DFT results

crystal & space group & case & method & remark & result \\
\hline
diamond cubic Si & Fd-3m & Se on Si's site next to a vacancy of Si, charge 0, spin 1, about C3v symmetry, nucleus: Si with 4 Si at 2.35 to 2.37 Å, 2.37 Å from the atom with the most spin, mean of 6 alike & DD-PBE0 on HSE06 geometries & the ground state is unsure; the isotropic part lacks core polarization & ²⁹Si Fermi contact term -10.5 MHz; axial component b of the ²⁹Si hyperfine tensor (A∥ = a + 2b) -2.32 MHz \\
otherwise clean (10-10)-oriented Al$_{0.5}$Ga$_{0.5}$N surface & - & reaction NH3(g) + CH3* → NH2* + CH4(g) (exchange with a surface group; the molecule's H atom bonds to the surface group's C atom, and the rest of the molecule stays on the surface) at a surface Ga atom, neighbouring N atom carrying H, lateral cell area 1.27 nm² & RPBE//r2SCAN+rVV10 & not checked against measurements; one random arrangement of the alloy & adsorption energy before reaction (negative if bound) -1.03 eV; reaction energy ΔE, separated reactants → separated products -0.40 eV; pre-desorption reaction energy, from separated reactants to adsorbed products -0.27 eV; E$_{des}$ (product) -0.13 eV \\
a shorted capacitor of polar (Pca21) ZrO2 (001) between VO2-ended SrVO3(001) electrodes & - & 8 cation planes thick, cubic perovskite SrVO3 strained to fit the film, abrupt single-domain model, polarization counted from cubic fluorite & spin-polarized r2SCAN+rVV10 on geometries relaxed without spin & the same calculation in HSE06 missed its lab check; the electrode is strained by up to 6.3%; an electrode reconstructed; sensitive to spin & Φ$_{n}$ (P pointing away from the interface) 2.15 eV; n-type SBH (polarization into the interface) 2.97 eV; hole SBH at the interface on the tail side of the polarization vector 2.28 eV; Schottky barrier for holes Φ$_{Bp}$ (P toward the contact) 1.46 eV \\
Cu2O(100) with 5.6 bridging OH per nm² (a model of copper's native oxide) & - & reaction O-H* + MoCl5 → O-MoCl4* + HCl at a full inhibitor layer of bis(dimethylamino)dimethylsilane (bound by SiMe2(NMe2)2 + H* → SiC4H12N* + C2H7N; 1.4 per nm²), 1.43 nm² cell & r2SCAN+rVV10 & not checked against measurements & energy change of reaction from isolated reactants to adsorbed products -2.36 eV; overall reaction energy, separated reactants to separated products -1.86 eV \\